DFT results

NbFeBa2O6 (I4/mmm) | RPBE | largest atomic spin magnetic moment: 4.055 Bohr magnetons | ΔE relative to the P4/mmm ordered structure (33% unlike pairs): -17.76 meV atom⁻¹
ReSTe (P-6m2) | LDA | mean density of states in a window of roughly ±0.2 eV centred on EF: 0.845 states/eV per atom
TaScGe2Te2 (P4mm) | RPBE | mean density of states in a window of roughly ±0.2 eV centred on EF: 0.265 states/eV per atom
GeSc2TiO6 (R3) | RPBE (remark: doubtful) | mh* (harmonic average over directions): 7.180 m0
AsGaB2N4 (Pm) | MACE-MPA-0 (machine-learned potential) | volume per atom: 9.2 A^3/atom
Al3Cu (C2/m) | GGA-PBEsol | formation energy from the elements: -0.05 eV per atom
TaBiCs4F12 (P-3m1), -1% uniaxial strain along [1-100] | SevenNet-0+D3(BJ) (machine-learned potential) | strain energy: 0.120 meV atom⁻¹ | axial stress under uniaxial loading (tensile positive): -0.179 GPa
ZrHfSr2O6 (P4/mmm) | TPSS (remark: doubtful: it includes the strain energy of another functional's geometry) | formation energy from the elements: -3.38 eV per atom
RbGeI3 (Pm-3m) | r²SCAN | calculated direct band gap: 0.494 eV
CuPt-ordered GaAs0.5Sb0.5 (R3m), -0.5% uniaxial strain along [0001] | PBEsol+D3 | mean density of states in a window of roughly ±0.2 eV centred on EF: 0.024 states/eV per atom
Cr12Nd2AsP6 (Pm) | GGA-PBE | lattice parameter a: 9.555 Å | b lattice parameter: 3.722 Å | lattice parameter c: 9.576 Å | interaxial angle β in the conventional cell: 119.7 degrees
ZrNbP (Pnma) | GGA-PBEsol | mean density of states in a window of roughly ±0.4 eV centred on EF: 0.592 states/eV per atom
NbTi3Si2Ge2 (Pmmm) | GGA-PBE | mean density of states in a window of roughly ±0.2 eV centred on EF: 0.612 states/eV per atom
NaSb2 (C2/m) | LDA | formation energy from the elements: -0.16 eV per atom
ZrPbO2Se (P4/mmm) | GGA-PBEsol | formation energy from the elements: -1.87 eV per atom
ordered Cd0.2Zn0.8O (R3m) | SevenNet-0 (machine-learned potential) | Hill shear modulus: 30.55 GPa | VRH-averaged elastic modulus E: 84.46 GPa | elastic constant C11: 170.9 GPa | elastic constant C12: 92.69 GPa | elastic constant C13: 86.53 GPa | elastic constant C33: 208.0 GPa